First-principles data

According to PBEsol on HSE06 geometries, a pair made of Al-site Mg and Al-site Ga in theta-Al2O3 [C2/m, No. 12] (charge 0, spin 1/2, on the Al site with 4 O at a mean 1.77 Å and the Al site with 6 O at a mean 1.93 Å, about C1 symmetry, nucleus: O with 3 Al at 1.76 to 1.90 Å, 2.92 Å from the atom with the most spin) (remark: HSE06, which gave the structure, may spread the hole too far) has a ¹⁷O hyperfine coupling (Axx + Ayy + Azz)/3 of -5.11 MHz, an A_dip(¹⁷O) (A∥ = A_iso + 2A_dip) of -8.92 MHz, an electric quadrupole interaction constant eQV_zz/h of O-17 of 1.90 MHz and a Voronoi spin population of the atom of 0.056 electrons.
According to r2SCAN, a pair made of a substitutional Sn atom and a substitutional S atom in Ge (at the measured lattice, charge +2, atom: Sn with 3 Ge at 2.59 Å and 1 S at 2.65 Å, part of the defect) has a ground-state q_Bader(Sn) of 0.52 e.
According to PBE0-D3(BJ)//ωB97X-D3(BJ), the gas-phase dissociative ionization e⁻ + Sn(hmds)(OH) → Sn(hmds) + OH⁺ + 2 e⁻ (hmds: bis(trimethylsilyl)amido) (remark: not checked against measurements) has a minimum energy thermochemically required for the reaction at 0 K of 16.82 eV.
At the optB88-vdW//rev-vdW-DF2 level, the reaction Ti(N(CH3)2)3(Cp)* → Ti(N(CH3)2)2(Cp)* + N(CH3)2* on Si-terminated C54-TiSi2(111) precovered with 7.7 CH3 per nm² (1.82 nm² cell) (remark: the same calculation in rev-vdW-DF2 missed its lab check on clean surfaces' barriers; the surface itself rearranges; an adsorbed state may be short-lived; the barrier may be too high, as the path starts above the reactants' lowest state; the layer rearranges into a higher form than its reference, and a lower one may exist) shows an activation energy (Ea) relative to the adsorbed reactant state of 2.23 eV.